Calculated properties

DFT (r2SCAN) run on triclinic CuFr4Si2O7 (space group P-1, #2) finished: mean Bader charge on francium atoms = 0.87 e, mean Bader charge on copper atoms = 1.05 e, mean Bader charge on silicon atoms = 3.29 e, mean Bader charge on oxygen atoms = -1.59 e
DFT (r2SCAN) run on orthorhombic Ga9Pd2Yb3 (space group Immm, #71) finished: avg. Im ε_inter for λ from 800 to 2500 nm = 40
r²SCAN+U run on cubic Mn6La4O19 (space group I23, #197) finished: shear elastic modulus = 75.8 GPa, elastic modulus (E) = 195 GPa, Poisson ratio = 0.28, density = 5.83 g cm⁻³, hydrostatic bulk modulus = 150 GPa, elastic anisotropy index Aᵁ = 0.09
r²SCAN+U run on orthorhombic CoAg2F4 (space group Pbca, #61) finished: conduction-band density-of-states effective mass = 0.53 m_e, effective density of states at the conduction band edge at room temperature = 9.6e+18 per cm³, CB1–CB2 separation within the CBM spin channel = 0.94 eV, valence-band hole effective mass = 9.3 m_e, density of states effective mass of holes = 8.2 m_e, effective DOS N_v (T = 300 K) = 5.9e+20 per cm³
r²SCAN+rVV10 run on monoclinic CuSO3 (space group C2/m, #12) finished: average volume per atom = 13 Å3/atom
r²SCAN+SOC run on NaRhSi2O6 (space group C2/c) finished: spin-splitting energy ΔE (VB) = 0.00 meV, valence-band spin-splitting constant = 0.00 eV Å, conduction band spin-splitting energy = 0.00 meV, spin-splitting coefficient α_CB = 0.00 eV Å
DFT (r2SCAN) run on tetragonal Ru5Nb2MgB2 (space group P4/mbm, #127) finished: average atomic basin volume of magnesium from Bader analysis = 4.7 Å³, average atomic basin volume of niobium from Bader analysis = 13.0 Å³, average atomic basin volume of ruthenium from Bader analysis = 17.0 Å³, average atomic basin volume of boron from Bader analysis = 7.1 Å³
r²SCAN+rVV10 run on monoclinic HfAg2Tl2Te4 (space group C2/m, #12) finished: calculated lowest direct bandgap including spin-orbit interaction = 0.22 eV
DFT (r2SCAN) run on Ca5MnS6 (space group C2/m) finished: antiferromagnetic ordering temperature = 4.5 K, T_MF = 6.0 K, Weiss temperature = -6.0 K, magnon bandwidth W = 0.64 meV
DFT (r2SCAN) run on tetragonal PtIr4Nb5 (space group P4/mmm, #123) finished: ħω_p = 6.73 eV, v_F,rms = 6.13 ×10⁵ m/s, ρλ = 7.02 ×10⁻¹⁶ Ω m², minimum plasma frequency = 5.58 eV, highest plasma frequency ω_p in any direction = 7.24 eV, best-axis ρλ = 5.98 ×10⁻¹⁶ Ω m²
hybrid DFT (HSE06) run on orthorhombic CuAc4LiO8 (space group Cmmm, #65) finished: calculated band-gap energy = 1.6 eV
DFT (r2SCAN) run on Ca2PdSn2 (space group P4/mbm) finished: minimum Pd–Sn interatomic distance = 2.76 Å, minimum Ca–Sn interatomic distance = 3.12 Å